{"formula": "amorphous InGaZnO4 quenched at 270 K/ps", "case": "O atom (bonded to 2 In and 2 Zn; 3.94 Å from the defect) at interstitial H (charge +1; as a hydroxyl; nearest metals Zn at 2.3 Å, In at 2.6 Å, Ga at 2.6 Å, Zn at 2.7 Å and In at 3.0 Å)", "xc": "r²SCAN", "remark": "not checked against measurements; a learned potential made the glass; without the cell's charged background, about 0.2 eV higher per unit of positive charge; with the core hole its sign may differ", "O 1s BE shift (initial state only) vs. mean O BE of the defect-free film [eV]": -0.19, "O 1s binding energy shift without final-state effects, relative to the same atom in the absence of the defect [eV]": 0.07}
{"formula": "amorphous indium zinc oxide with an atomic In:Zn ratio of 2:1", "case": "O atom (bonded to 2 In and 1 Zn; to 3 In and 1 Zn without the defect; 1.82 Å from the defect) at an O vacancy holding one H (charge +1; as H on metal; the missing O was bonded to 3 In and 1 Zn; nearest metals Zn at 2.2 Å, In at 2.2 Å, In at 2.3 Å, In at 2.3 Å and Zn at 3.4 Å)", "xc": "r²SCAN", "remark": "not checked against measurements; a learned potential made the glass; without the cell's charged background, about 0.2 eV higher per unit of positive charge; with the core hole its sign may differ", "O 1s BE shift (initial state only) vs. mean O BE of the defect-free film [eV]": -0.75, "O 1s binding energy shift without final-state effects, relative to the same atom in the absence of the defect [eV]": -0.60}
{"formula": "amorphous In-Zn oxide (In:Zn = 1:1)", "case": "O atom (bonded to 3 In and 1 Zn; 3.51 Å from the defect) at interstitial H (charge -1; as a hydroxyl; nearest metals Zn at 2.7 Å, In at 2.7 Å, In at 2.8 Å, Zn at 2.8 Å and In at 3.0 Å)", "xc": "r²SCAN", "remark": "not checked against measurements; a learned potential made the glass; it may ionize in a larger cell; metals trap two of the electrons, and in HSE06 such forms are almost never as stable as charge +1; includes a lasting rearrangement of the glass; without the cell's charged background, about 0.2 eV higher per unit of positive charge; with the core hole its sign may differ", "O 1s BE shift (initial state only) vs. mean O BE of the defect-free film [eV]": -0.49, "O 1s binding energy shift without final-state effects, relative to the same atom in the absence of the defect [eV]": -0.22}
{"formula": "non-crystalline In–Ga–Zn oxide with [In]:[Ga]:[Zn] = 1:1:2", "case": "O atom (bonded to 1 Ga and 2 Zn; 3.35 Å from the defect) at interstitial H (charge -1; as H on metal; nearest metals Zn at 1.5 Å, In at 2.0 Å, In at 3.3 Å, Zn at 3.6 Å and In at 3.7 Å)", "xc": "r²SCAN", "remark": "not checked against measurements; a learned potential made the glass; usually not the lowest form at this charge; includes a lasting rearrangement of the glass; without the cell's charged background, about 0.2 eV higher per unit of positive charge; with the core hole its sign may differ", "O 1s BE shift (initial state only) vs. mean O BE of the defect-free film [eV]": -0.59, "O 1s binding energy shift without final-state effects, relative to the same atom in the absence of the defect [eV]": 0.09}
{"formula": "non-crystalline In–Ga–Zn oxide with [In]:[Ga]:[Zn] = 1:4:1", "case": "O atom (bonded to 3 Ga; 2.61 Å from the defect) at interstitial H (charge -1; as H on metal; nearest metals Ga at 1.6 Å, Ga at 1.7 Å, Ga at 2.9 Å, Ga at 3.1 Å and Ga at 3.2 Å)", "xc": "r²SCAN", "remark": "not checked against measurements; a learned potential made the glass; usually not the lowest form at this charge; without the cell's charged background, about 0.2 eV higher per unit of positive charge; with the core hole its sign may differ", "O 1s BE shift (initial state only) vs. mean O BE of the defect-free film [eV]": -0.23, "O 1s binding energy shift without final-state effects, relative to the same atom in the absence of the defect [eV]": -0.05}
{"formula": "amorphous gallium zinc oxide with an atomic Ga:Zn ratio of 1:1", "case": "O atom (bonded to 2 Ga and 1 Zn; 3.69 Å from the defect) at interstitial H (charge -1; as H on metal; nearest metals Zn at 1.6 Å, Ga at 2.2 Å, Ga at 2.4 Å, Ga at 2.9 Å and Ga at 3.0 Å)", "xc": "r²SCAN", "remark": "not checked against measurements; a learned potential made the glass; usually not the lowest form at this charge; without the cell's charged background, about 0.2 eV higher per unit of positive charge; with the core hole its sign may differ", "O 1s BE shift (initial state only) vs. mean O BE of the defect-free film [eV]": -0.32, "O 1s binding energy shift without final-state effects, relative to the same atom in the absence of the defect [eV]": 0.06}
{"formula": "amorphous indium zinc oxide with an atomic In:Zn ratio of 1:5", "case": "O atom (bonded to 4 Zn; to 5 Zn without the defect; 3.04 Å from the defect) at an O vacancy holding one H (charge -1; as H on metal; the missing O was bonded to 4 Zn; nearest metals Zn at 1.8 Å, Zn at 1.9 Å, Zn at 2.2 Å, Zn at 2.8 Å and Zn at 3.4 Å)", "xc": "r²SCAN", "remark": "not checked against measurements; a learned potential made the glass; it may ionize in a larger cell; metals trap two of the electrons, and in HSE06 such forms are almost never as stable as charge +1; without the cell's charged background, about 0.2 eV higher per unit of positive charge; with the core hole its sign may differ", "O 1s BE shift (initial state only) vs. mean O BE of the defect-free film [eV]": 0.67, "O 1s binding energy shift without final-state effects, relative to the same atom in the absence of the defect [eV]": 0.08}
{"formula": "amorphous In-Ga-Zn oxide (In:Ga:Zn = 3:1:2)", "case": "O atom (bonded to 4 In; 2.57 Å from the defect) at an O vacancy holding two H (charge 0; as two H on metals; the missing O was bonded to 4 In; nearest metals In at 1.9 Å, In at 2.2 Å, In at 2.4 Å, In at 2.4 Å and Ga at 3.4 Å)", "xc": "r²SCAN", "remark": "not checked against measurements; a learned potential made the glass; with the core hole its sign may differ", "O 1s BE shift (initial state only) vs. mean O BE of the defect-free film [eV]": 0.68, "O 1s binding energy shift without final-state effects, relative to the same atom in the absence of the defect [eV]": 0.10}
{"formula": "amorphous In-Ga-Zn oxide (In:Ga:Zn = 5:1:6)", "case": "O atom (bonded to 3 In and 1 Zn; 3.23 Å from the defect) at interstitial H (charge -1; as a hydroxyl; nearest metals In at 2.6 Å, In at 2.7 Å, In at 2.7 Å, Zn at 2.8 Å and Ga at 2.9 Å)", "xc": "r²SCAN", "remark": "not checked against measurements; a learned potential made the glass; metals trap two of the electrons, and in HSE06 such forms are almost never as stable as charge +1; includes a lasting rearrangement of the glass; without the cell's charged background, about 0.2 eV higher per unit of positive charge; with the core hole its sign may differ", "O 1s BE shift (initial state only) vs. mean O BE of the defect-free film [eV]": 0.41, "O 1s binding energy shift without final-state effects, relative to the same atom in the absence of the defect [eV]": -0.20}
{"formula": "amorphous indium zinc oxide with an atomic In:Zn ratio of 1:3", "case": "O atom (bonded to 1 In and 3 Zn; 2.78 Å from the defect) at an O vacancy (charge 0; the missing O was bonded to 1 In and 3 Zn; nearest metals Zn at 1.4 Å, Zn at 1.8 Å, In at 2.0 Å, Zn at 2.5 Å and Zn at 3.1 Å)", "xc": "r²SCAN", "remark": "not checked against measurements; a learned potential made the glass; the structure isn't a minimum in HSE06; with the core hole its sign may differ", "O 1s BE shift (initial state only) vs. mean O BE of the defect-free film [eV]": 0.01, "O 1s binding energy shift without final-state effects, relative to the same atom in the absence of the defect [eV]": 0.07}
{"formula": "amorphous gallium zinc oxide with an atomic Ga:Zn ratio of 5:1", "case": "O atom (bonded to 3 Ga; 2.86 Å from the defect) (the higher in shift of 2 such) at interstitial H (charge +1; as a hydroxyl; nearest metals Ga at 2.4 Å, Ga at 2.6 Å, Ga at 2.6 Å, Ga at 2.8 Å and Ga at 3.4 Å)", "xc": "r²SCAN", "remark": "not checked against measurements; a learned potential made the glass; includes a lasting rearrangement of the glass; without the cell's charged background, about 0.2 eV higher per unit of positive charge; with the core hole its sign may differ", "O 1s BE shift (initial state only) vs. mean O BE of the defect-free film [eV]": 0.06, "O 1s binding energy shift without final-state effects, relative to the same atom in the absence of the defect [eV]": 0.05}
{"formula": "non-crystalline In–Ga–Zn oxide with [In]:[Ga]:[Zn] = 1:3:2", "case": "O atom (bonded to 1 Ga and 2 Zn; 3.91 Å from the defect) at interstitial H (charge +1; as a hydroxyl; nearest metals Ga at 2.3 Å, Zn at 2.4 Å, Zn at 2.7 Å, Zn at 2.7 Å and Ga at 3.2 Å)", "xc": "r²SCAN", "remark": "not checked against measurements; a learned potential made the glass; without the cell's charged background, about 0.2 eV higher per unit of positive charge; with the core hole its sign may differ", "O 1s BE shift (initial state only) vs. mean O BE of the defect-free film [eV]": 0.02, "O 1s binding energy shift without final-state effects, relative to the same atom in the absence of the defect [eV]": 0.17}
{"formula": "non-crystalline In–Ga–Zn oxide with [In]:[Ga]:[Zn] = 4:2:3", "case": "O atom (of a hydroxyl; neighbours Zn at 1.93 Å (which has 4 O), Zn at 2.20 Å (4 O), In at 2.37 Å (3 O); H at 0.994 Å; 0.99 Å from the defect) at interstitial H (charge -1; as a hydroxyl; nearest metals Zn at 2.5 Å, Zn at 2.5 Å, In at 2.6 Å, In at 2.9 Å and In at 3.0 Å)", "xc": "r²SCAN", "remark": "not checked against measurements; a learned potential made the glass; it may ionize in a larger cell; metals trap two of the electrons, and in HSE06 such forms are almost never as stable as charge +1; without the cell's charged background, about 0.2 eV higher per unit of positive charge; with the core hole its sign may differ", "O 1s BE shift (initial state only) vs. mean O BE of the defect-free film [eV]": 0.75, "O 1s binding energy shift without final-state effects, relative to the same atom in the absence of the defect [eV]": 1.25}
{"formula": "non-crystalline In–Ga–Zn oxide with [In]:[Ga]:[Zn] = 2:1:1", "case": "O atom (bonded to 1 In, 1 Ga and 1 Zn; 2.79 Å from the defect) at an O vacancy (charge 0; the missing O was bonded to 2 Ga and 1 Zn; nearest metals Ga at 1.4 Å, Ga at 1.5 Å, Zn at 2.1 Å, Ga at 2.8 Å and Ga at 3.7 Å)", "xc": "r²SCAN", "remark": "not checked against measurements; a learned potential made the glass; with the core hole its sign may differ", "O 1s BE shift (initial state only) vs. mean O BE of the defect-free film [eV]": 0.38, "O 1s binding energy shift without final-state effects, relative to the same atom in the absence of the defect [eV]": -0.01}
{"formula": "non-crystalline In–Ga–Zn oxide with [In]:[Ga]:[Zn] = 3:2:1", "case": "O atom (bonded to 4 In; 3.96 Å from the defect) at an O vacancy holding one H (charge -1; as H on metal; the missing O was bonded to 2 In, 1 Ga and 1 Zn; nearest metals Ga at 2.1 Å, In at 2.1 Å, Zn at 2.4 Å, In at 2.5 Å and In at 3.6 Å)", "xc": "r²SCAN", "remark": "not checked against measurements; a learned potential made the glass; metals trap two of the electrons, and in HSE06 such forms are almost never as stable as charge +1; includes a lasting rearrangement of the glass; without the cell's charged background, about 0.2 eV higher per unit of positive charge; with the core hole its sign may differ", "O 1s BE shift (initial state only) vs. mean O BE of the defect-free film [eV]": -0.25, "O 1s binding energy shift without final-state effects, relative to the same atom in the absence of the defect [eV]": 0.05}
{"formula": "non-crystalline In–Ga–Zn oxide with [In]:[Ga]:[Zn] = 2:2:1", "case": "O atom (bonded to 3 In and 1 Ga; to 2 In and 1 Ga without the defect; 3.18 Å from the defect) at interstitial H (charge -1; as H on metal; nearest metals Ga at 1.6 Å, In at 2.7 Å, Zn at 2.8 Å, In at 3.1 Å and Ga at 3.5 Å)", "xc": "r²SCAN", "remark": "not checked against measurements; a learned potential made the glass; usually not the lowest form at this charge; includes a lasting rearrangement of the glass; without the cell's charged background, about 0.2 eV higher per unit of positive charge; with the core hole its sign may differ", "O 1s BE shift (initial state only) vs. mean O BE of the defect-free film [eV]": 0.05, "O 1s binding energy shift without final-state effects, relative to the same atom in the absence of the defect [eV]": -0.06}